Computed values

Calculations on gaseous SnMe3Cl (name: chlorotrimethyltin) with ωB97M-V//ωB97X-D3(BJ) yield a Sn(5p) character of the attached electron's orbital at the anion's equilibrium geometry of 39 %, a Sn(5s) character of the attached electron's orbital at the anion's equilibrium geometry of 21 %, a Cl(3p) character of the attached electron's orbital at the anion's equilibrium geometry of 15 %, a C(2p) character of the attached electron's orbital at the anion's equilibrium geometry of 13 %, a H(1s) character of the attached electron's orbital at the anion's equilibrium geometry of 4 % and a √⟨r²⟩ of the excess-electron orbital at the anion's equilibrium structure of 2.2 angstrom.

Calculations on gaseous SnMe3(SMe) (name: (methanethiolato)trimethyltin) with ωB97M-V//ωB97X-D3(BJ) (remark: the ion is at best metastable) yield a Sn(5p) character of the attached electron's orbital at the anion's equilibrium geometry of 34 %, a S(3p) character of the attached electron's orbital at the anion's equilibrium geometry of 22 %, a Sn(5s) character of the attached electron's orbital at the anion's equilibrium geometry of 19 %, a C(2p) character of the attached electron's orbital at the anion's equilibrium geometry of 12 %, a H(1s) character of the attached electron's orbital at the anion's equilibrium geometry of 4 % and a C(2s) character of the attached electron's orbital at the anion's equilibrium geometry of 4 %.

With ωB97M-V//ωB97X-D3(BJ), we obtain for gaseous SnH(NH2)2 (name: diamidohydridotin) a Sn(5p) character of the attached electron's orbital at the anion's equilibrium geometry of 53 %, a Sn(5s) character of the attached electron's orbital at the anion's equilibrium geometry of 24 %, a H(1s) character of the attached electron's orbital at the anion's equilibrium geometry of 11 %, a N(2p) character of the attached electron's orbital at the anion's equilibrium geometry of 9 % and a √⟨r²⟩ of the excess-electron orbital at the anion's equilibrium structure of 1.9 angstrom.

Calculations on gaseous SnMe2I (name: iododimethyltin) with ωB97M-V//ωB97X-D3(BJ) yield a Sn(5p) character of the attached electron's orbital at the anion's equilibrium geometry of 43 %, a Sn(5s) character of the attached electron's orbital at the anion's equilibrium geometry of 23 %, a C(2p) character of the attached electron's orbital at the anion's equilibrium geometry of 15 %, an I(5p) character of the attached electron's orbital at the anion's equilibrium geometry of 10 %, a H(1s) character of the attached electron's orbital at the anion's equilibrium geometry of 4 % and a √⟨r²⟩ of the excess-electron orbital at the anion's equilibrium structure of 2.2 angstrom.

Calculations on gaseous SnH3(OiPr) (name: trihydrido(isopropoxo)tin) with ωB97M-V//ωB97X-D3(BJ) yield a Sn(5p) character of the attached electron's orbital at the anion's equilibrium geometry of 47 %, a Sn(5s) character of the attached electron's orbital at the anion's equilibrium geometry of 17 %, a H(1s) character of the attached electron's orbital at the anion's equilibrium geometry of 17 %, an O(2p) character of the attached electron's orbital at the anion's equilibrium geometry of 13 %, a proportion of the added electron's orbital lying outside the occupied shells of the free atoms at the optimized anion geometry of 4 % and a √⟨r²⟩ of the excess-electron orbital at the anion's equilibrium structure of 2.1 angstrom.

Calculations on gaseous SnMe2Et (name: ethyldimethyltin) with ωB97M-V//ωB97X-D3(BJ) yield a Sn(5p) character of the attached electron's orbital at the anion's equilibrium geometry of 53 %, a Sn(5s) character of the attached electron's orbital at the anion's equilibrium geometry of 22 %, a C(2p) character of the attached electron's orbital at the anion's equilibrium geometry of 14 %, a H(1s) character of the attached electron's orbital at the anion's equilibrium geometry of 6 % and a √⟨r²⟩ of the excess-electron orbital at the anion's equilibrium structure of 2.1 angstrom.

With ωB97M-V//ωB97X-D3(BJ), we obtain for gaseous SnCl(OH) (name: chloro(hydroxo)tin) a Sn(5p) character of the attached electron's orbital at the anion's equilibrium geometry of 87 %, an O(2p) character of the attached electron's orbital at the anion's equilibrium geometry of 6 % and a √⟨r²⟩ of the excess-electron orbital at the anion's equilibrium structure of 2.1 angstrom.

Calculations on gaseous SnHMe (name: hydrido(methyl)tin) with ωB97M-V//ωB97X-D3(BJ) yield a Sn(5p) character of the attached electron's orbital at the anion's equilibrium geometry of 98 % and a √⟨r²⟩ of the excess-electron orbital at the anion's equilibrium structure of 2.2 angstrom.

With ωB97M-V//ωB97X-D3(BJ), we obtain for gaseous SnMe(CF3) (name: methyl(trifluoromethyl)tin) a Sn(5p) character of the attached electron's orbital at the anion's equilibrium geometry of 94 % and a √⟨r²⟩ of the excess-electron orbital at the anion's equilibrium structure of 2.1 angstrom.

Calculations on gaseous SnH3Cl (name: chlorotrihydridotin) with ωB97M-V//ωB97X-D3(BJ) yield a Sn(5p) character of the attached electron's orbital at the anion's equilibrium geometry of 46 %, a Cl(3p) character of the attached electron's orbital at the anion's equilibrium geometry of 18 %, a Sn(5s) character of the attached electron's orbital at the anion's equilibrium geometry of 18 %, a H(1s) character of the attached electron's orbital at the anion's equilibrium geometry of 14 % and a √⟨r²⟩ of the excess-electron orbital at the anion's equilibrium structure of 2.2 angstrom.

Calculations on gaseous SnHBr (name: bromohydridotin) with ωB97M-V//ωB97X-D3(BJ) yield a Sn(5p) character of the attached electron's orbital at the anion's equilibrium geometry of 93 %, a Br(4p) character of the attached electron's orbital at the anion's equilibrium geometry of 6 % and a √⟨r²⟩ of the excess-electron orbital at the anion's equilibrium structure of 2.1 angstrom.

With ωB97M-V//ωB97X-D3(BJ), we obtain for gaseous SnHCl2 (name: dichlorohydridotin) a Sn(5p) character of the attached electron's orbital at the anion's equilibrium geometry of 38 %, a Sn(5s) character of the attached electron's orbital at the anion's equilibrium geometry of 24 %, a Cl(3p) character of the attached electron's orbital at the anion's equilibrium geometry of 21 %, a H(1s) character of the attached electron's orbital at the anion's equilibrium geometry of 15 % and a √⟨r²⟩ of the excess-electron orbital at the anion's equilibrium structure of 2.0 angstrom.

With ωB97M-V//ωB97X-D3(BJ), we obtain for gaseous SnO (name: tin monoxide) a Sn(5p) character of the attached electron's orbital at the anion's equilibrium geometry of 80 %, an O(2p) character of the attached electron's orbital at the anion's equilibrium geometry of 14 %, a proportion of the added electron's orbital lying outside the occupied shells of the free atoms at the optimized anion geometry of 5 % and a √⟨r²⟩ of the excess-electron orbital at the anion's equilibrium structure of 2.4 angstrom.

With ωB97M-V//ωB97X-D3(BJ), we obtain for gaseous SnHCl (name: chlorohydridotin) a Sn(5p) character of the attached electron's orbital at the anion's equilibrium geometry of 94 %, a Cl(3p) character of the attached electron's orbital at the anion's equilibrium geometry of 5 % and a √⟨r²⟩ of the excess-electron orbital at the anion's equilibrium structure of 2.1 angstrom.

With ωB97M-V//ωB97X-D3(BJ), we obtain for gaseous SnMe3(OCH2CF3) (name: trimethyl(2,2,2-trifluoroethoxo)tin) (remark: the ion is at best metastable) a Sn(5p) character of the attached electron's orbital at the anion's equilibrium geometry of 41 %, a Sn(5s) character of the attached electron's orbital at the anion's equilibrium geometry of 19 %, a C(2p) character of the attached electron's orbital at the anion's equilibrium geometry of 14 %, an O(2p) character of the attached electron's orbital at the anion's equilibrium geometry of 10 %, a H(1s) character of the attached electron's orbital at the anion's equilibrium geometry of 6 % and a proportion of the added electron's orbital lying outside the occupied shells of the free atoms at the optimized anion geometry of 5 %.

Calculations on gaseous SnEtCl2 (name: dichloro(ethyl)tin) with ωB97M-V//ωB97X-D3(BJ) yield a Sn(5p) character of the attached electron's orbital at the anion's equilibrium geometry of 36 %, a Sn(5s) character of the attached electron's orbital at the anion's equilibrium geometry of 21 %, a C(2p) character of the attached electron's orbital at the anion's equilibrium geometry of 21 %, a Cl(3p) character of the attached electron's orbital at the anion's equilibrium geometry of 14 % and a √⟨r²⟩ of the excess-electron orbital at the anion's equilibrium structure of 2.1 angstrom.